short-circuited RhAl(001)/wz-Al0.67Sc0.33N(0001)/RhAl(001) heterostructure with each electrode terminated by its Rh plane, 8 cation planes thick, ordered alloy with zigzag chains of the rarer cation, CsCl-type RhAl strained to fit the film, abrupt single-domain model, polarized from bottom to top, with one N moved from the film's outermost layer into the electrode at the bottom interface, one per 83 Å², neutral cell by r2SCAN+rVV10 (remark: not checked against measurements; the electrode is strained by up to 5.3%) -> distance from the emptied site to the nearest Sc (after relaxation) 1.99 Å, distance from the emptied site to the nearest Rh (after relaxation) 1.86 Å, distance from the emptied site to the nearest N (after relaxation) 2.79 Å, distance from the emptied site to the nearest Al (after relaxation) 1.80 Å, distance from the moved N to the nearest Rh (after relaxation) 2.01 Å, distance from the moved N to the nearest Al (after relaxation) 1.91 Å